Calculated properties

Crystal, Symmetry, System, Functional, Remark, Result
F dopant at the O site of amorphous In-Zn-O with cation ratio In:Zn = 1:2, -, -, DD-PBE0, a learned potential made the glass; not checked against measurements, "O vacancy filling energy standard deviation across sites (½F2 as the source, initial charge +2, final charge +1, Fermi energy at the CBM) 0.65 eV"
single Cu adatom at an A-type step on Cu(111) with Ti in every other edge site, -, -, DFT-PBEsol, the added element's arrangement is assumed, first-neighbor distance to Cu at the foot of the step 2.34 Å; atoms-in-molecules (Bader) charge at the step foot -0.17 e; unsigned Hirshfeld atomic spin moment at the foot of the step 0.00 μ_B
a regular Al-O bond near the interface of amorphous ZrO2 on amorphous Al2O3, -, "1.0 Å into the amorphous Al2O3 from interface 1, total charge 0, reaction: Al-O + H2 → Al-H + H-O", RPBE + transition-state theory with a kT/h prefactor, one path at one site in one model; not checked against measurements, log10(kf/s⁻¹) with zero-point energy correction at 125 °C 7.3; log10(kf/s⁻¹) with zero-point energy correction at 400 °C 9.8; common logarithm of the zero-point-corrected back-reaction rate in s⁻¹ at 125 °C 9.5; common logarithm of the zero-point-corrected back-reaction rate in s⁻¹ at 400 °C 11.1
amorphous HfO2 with 6.7 OH per 100 Å² of surface, -, "reaction O-H* + SiH4 → O-SiH3* + H2, 1.19 nm² periodic slab model", ωB97M-V//r²SCAN+rVV10, r2SCAN+rVV10 missed its lab check on barriers; one patch of a glass that a learned potential made, activation barrier from the adsorbed state 0.98 eV; apparent barrier (transition state vs. separated reactants) 0.53 eV
"NH2/H-terminated AlN(10-10) (one NH2 on each surface Al, one H on each surface N)", -, "gain peak (mostly the N-H stretch of weakly hydrogen-bonded NH bonded to three Al) in the infrared difference spectrum (after less before, reacting groups only, field normal to the surface, 20 cm-1 line width) of the step N-H* + SiMe3(NMe2) → N-SiMe3* + HNMe2, slab model with a cell area of 0.9 nm²", r²SCAN+rVV10, not checked against measurements; the product may have lower forms, increase in infrared intensity per cell (equivalent single line of the same height) 8.6 km/mol
clean Si(100)-p(2×2) with buckled dimers, -, "surface Si atom (bonded to 3 Si, and to C of the adsorbate; 0.3 Å below the adsorbate-free surface's top heavy atom; one of 4 alike) beside intact adsorbed benzene, adsorbate coverage of 0.85 per nm²", HSE06 ΔSCF on r²SCAN+rVV10 geometries, -, "Si 2p3/2 binding energy (referenced to the vacuum level of the adsorbate-free surface, calibrated to one measured line) 104.30 eV; Si 2p3/2 relative binding energy (substrate line set to zero) 0.00 eV"
Al, Fm-3m, "Cu substituting for Al at an intrinsic stacking fault (ISF) on (111), bulk site taken as the zero of energy", RPBE on rescaled r²SCAN geometries (VASP), not checked against measurements, E_site at d = 1.2 Å from the fault center (hexagonal layer) 0.041 eV; site energy at 3.5 Å from the fault center (cubic stacking) 0.038 eV; site energy at 5.8 Å from the fault center (cubic stacking) -0.022 eV
F-terminated amorphous Al2O3 (7.2 F nm⁻²), -, "Cl atom (bonded to Hf; one of 4 alike) of intact adsorbed HfCl4, adsorbate coverage of 0.90 per nm²", r²SCAN ΔSCF on r²SCAN+rVV10 geometries, "not checked against measurements; one small patch, and a learned potential made the glass; the surface is metastable, as it has a lower form; at best metastable, as a reacted form is lower", ΔEB(Cl 2p3/2) relative to Hf-bonded Cl in HfCl4 gas -1.54 eV; Cl 2p3/2 initial-state shift vs. Hf-bound Cl in HfCl4(g) -0.65 eV; core-hole screening part of the Cl 2p3/2 CLS relative to Cl bonded to Hf in an isolated HfCl4 molecule -0.89 eV
a-Ga-Zn-O (cation ratio Ga:Zn = 1:5), -, "O atom (bonded to 1 Ga and 2 Zn; 2.87 Å from the defect) at an O vacancy holding one H (charge -1; as H on metal; the missing O was bonded to 1 Ga and 3 Zn; nearest metals Zn at 1.4 Å, Zn at 1.9 Å, Zn at 2.0 Å, Ga at 2.3 Å and Zn at 3.3 Å)", DFT-r2SCAN, "not checked against measurements; a learned potential made the glass; it may ionize in a larger cell; metals trap two of the electrons, and in HSE06 such forms are almost never as stable as charge +1; without the cell's charged background, about 0.2 eV higher per unit of positive charge; with the core hole its sign may differ", "initial-state oxygen 1s core-electron binding energy minus its mean value in the film without defects -0.37 eV; O 1s binding energy shift in the initial-state approximation, relative to the same atom without the defect -0.17 eV"
tetragonal PdBi2, -, after r2SCAN structural relaxation, r²SCAN + spin-orbit coupling + Boltzmann transport with a constant relaxation time, "the same calculation in r2SCAN missed its lab check on Hall coefficients for a constant mean free path; without dispersion, so weakly bound layers or chains may lie too far apart; the lattice has imaginary phonons at 295 K in one or more functionals", "ordinary Hall effect (OHE) coefficient in a weak a-axis magnetic field at 295 K (negative for electrons) -5.00 ×10⁻¹⁰ m³/C; ordinary part of the weak-field Hall coefficient at 295 K for H//c (RH < 0 if electron-like) -2.02 ×10⁻¹⁰ m³/C; ordinary ⟨RH⟩ (295 K, B → 0, orientation average) -4.01 ×10⁻¹⁰ m³/C"
gas-phase dissociative electron attachment e⁻ + BMe(OEt) → B(OEt)⁻ (as loosely held pieces) + CH3, -, -, CCSD(T)//ωB97X-D3(BJ), not checked against measurements, 0 K thermochemical threshold energy 1.44 eV
perovskite SrHfO3 supercell of 8 formula units with 1 O replaced by N and another 1 by F, -, "lowest-energy configuration found, zero stress, space group P1, pseudocubic axes a ≤ b ≤ c, single-domain response at 0 K and constant strain", r²SCAN+rVV10 with PBEsol's Born charges and ε∞, not checked against measurements, relative permittivity εr in the c direction from the D–E chord between ±1 MV/cm 27.2; field-induced polarization at 1 MV/cm along c (stiffer field polarity) 2.32 μC cm⁻²; volumetric energy density stored at a c-axis bias of 1 MV/cm of the stiffer polarity 1.15 J/cm³; dielectric polarization induced by a c-axis bias of 1 MV/cm of the softer polarity 2.32 μC cm⁻²; electrostatic energy density stored under a field of 1 MV/cm applied in the softer sense of the c axis 1.16 J/cm³
aluminum- and gallium-doped Pca2_1 ZrO2 with the two dopants on 6.25% and 6.25% of the cation sites respectively and 3.12% of the O sites vacant for charge compensation, -, "fully relaxed, one Zr28Al2Ga2O62 SQS, uniform shift-across (SA) switching path through Pbcm, O passing through the cation planes", DFT (LDA), not checked against measurements; the polar phase is strongly distorted; includes an atom's hop to another site, ΔEsw (switching barrier) 132.1 meV per formula unit; energy difference between the reversed and initial states at fixed dopant positions 23.3 meV per formula unit; Psp (half the switching charge along c) 78.5 μC cm⁻²
"Br atom transfer from adsorbed SiBrCl to the Si-terminated (112) surface of tetragonal MoSi2, leaving SiCl*", -, -, rev-vdW-DF2, -, "Si–Br distance in the transition state, breaking bond 2.46 Å; rigid-slab imaginary frequency at the first-order saddle point, given as a positive number 27 1/cm; net Bader charge of the adsorbate at the transition state -0.34 e; E_ZPE(TS) − E_ZPE(IS) -0.01 eV"
a-Ga-Zn-O (cation ratio Ga:Zn = 2:1), -, "Ga atom (bonded to 4 O at 1.82 to 1.93 Å) (the lower in coupling of 2 such), defect-free, melt-quenched sample 2", DFT-r2SCAN, such values missed their lab check; a learned potential made the glass, ⁷¹Ga quadrupole coupling constant (C_Q) 23.1 MHz; ηQ 0.85
gas-phase dissociation ZnEt2(AsH3) → ZnEt(AsH3) + C2H5, -, -, PBE0-D3(BJ)//ωB97X-D3(BJ), not checked against measurements, dissociation energy at 0 K 2.69 eV
aqueous [FeCl3(OH)]²⁻, -, "tetrahedral, quintet", ωB97M-V/SMD//B3LYP-D4 with no outer waters, -, lowest Wiberg index of any iron–chlorine bond 0.28; largest WBI among the Fe–Cl bonds 0.31; Fe–OH Wiberg bond index 0.36
single Ir adatom at an A-type step on Ir(111) with Ti in every other edge site, -, -, transition-state theory on r²SCAN+rVV10, "this method missed its lab check on barriers; the added element's arrangement is assumed; the prefactor is assumed, and may be tenfold off; only a scale, as the barrier is under 3 kT", "interlayer mass-transport rate per path, exchange mechanism, downward, at 100 °C 1.4e+11 s⁻¹; interlayer mass-transport rate per path, exchange mechanism, downward, at 250 °C 3.2e+11 s⁻¹; interlayer mass-transport rate per path, exchange mechanism, downward, at 400 °C 5.1e+11 s⁻¹"
Pt5SnP, P4/mmm, after r2SCAN structural relaxation, PBEsol + Boltzmann transport with a constant relaxation time, the same calculation in r2SCAN missed its lab check on Hall coefficients for a constant mean free path; the lattice has imaginary phonons at 295 K in one or more functionals; a component's sign depends on the scattering that is assumed, "ordinary Hall effect (OHE) coefficient in a weak a-axis magnetic field at 295 K (negative for electrons) 1.53 ×10⁻¹⁰ m³/C; ordinary part of the weak-field Hall coefficient at 295 K for H//c (RH < 0 if electron-like) -3.46 ×10⁻¹⁰ m³/C; ordinary ⟨RH⟩ (295 K, B → 0, orientation average) -0.136 ×10⁻¹⁰ m³/C"
gas-phase silylation Mo(CH2CHCH2)Cp(CO)2 + SiH4 → Mo(CH2CHCH2)(SiH3)(CO)2 + CpH, -, -, ωB97M-V//ωB97X-D3(BJ), not checked against measurements; the saddle lies below the separated products, ΔH‡(298 K) relative to separated reactants on the singlet surface 233.8 kJ mol⁻¹
substitutional Cu at the Al site of the Σ5 (310)[001] symmetric tilt grain boundary in CsCl-type RhAl, -, "solute at its minimum-energy site, area per solute 0.84 nm²", DFT-r2SCAN, -, distance between the copper solute and its closest aluminum neighbor 2.37 Å; distance between the copper solute and its closest rhodium neighbor 2.59 Å; Voronoi cell volume of the Cu solute 14.3 Å³
tetragonal (P42/nmc) ZrO2 with Ba on 3.12% of the cation sites and compensating vacancies on 1.56% of the O sites, -, "clamped to the polar phase's (111) plane at -1% biaxial strain, in its own lowest orientation, one quasi-random Zr31BaO63 cell", r²SCAN+rVV10, -, average volume per cation 33.93 Å³; average biaxial film stress σf (compressive negative) -0.8 GPa
gas-phase reaction Sn(NMe2)4 + H2O → Sn(NMe2)3(OH) + HNMe2, -, -, transition-state theory on CCSD(T)//PBE0-D3(BJ), not checked against measurements; the reactants first form a complex; the barrier from the reactants' complex may be much higher, log10 k_eff (s⁻¹) per molecule at 100 Pa co-reactant pressure and 200 °C 2.2; log10 k_eff (s⁻¹) per molecule at 100 Pa co-reactant pressure and 300 °C 2.3; log10 k_eff (s⁻¹) per molecule at 100 Pa co-reactant pressure and 400 °C 2.4
Hf substituting for one Mo atom 2.3 Å beneath the stepped Mo(321) surface, -, -, BEEF-vdW on rescaled rev-vdW-DF2 geometries, the same calculation in rev-vdW-DF2 missed its lab check on pure metals, reaction energy ΔE for host + Hf(s) → Hf-substituted host + Mo(s) -0.42 eV; segregation energy E_seg with respect to the same type of site at a depth of 4.0 Å (negative if this site is favoured) 0.00 eV